First-principles data

AFQMC predicts that ordered Ba0.5Sr0.5Te (space group P4/mmm) has a cohesive energy of 4.108 eV/atom. HSE06+D3(BJ) gives In4Se3S (space group R3m) (+2% biaxial strain in the (0001) plane) a calculated band gap of 0.9 eV. rMS-RPBEl predicts that Sn2NiCuPd (space group P3m1) has an energy of formation of -0.2 eV per atom. DFT (LDA) predicts that Sn2Ni5Au (space group I4/mmm) (remark: doubtful: the average over energy may be far from the value at the Fermi level itself, and can even change the other way) has a density of states within about 0.2 eV of the Fermi level of 0.486 states/eV per atom. rMS-RPBEl predicts that InLaO (space group P4/nmm) has a volume of 24 Å³ per atom. DFT-PBEsol gives CsNCO (space group R3m) a mean electron mass of 0.61 electron masses. DFT-r2SCAN gives In2NaI3 (space group Immm) an energy of formation of -0.9 eV per atom. DFT-HSE06 predicts that Si3CGe2 (space group I-4m2) (under uniaxial strain of -3.6% in the [110] direction, other dimensions fixed) has an energy relative to the unstrained cell of 13.39 meV/atom and a uniaxial stress, positive in tension of -7.061 GPa.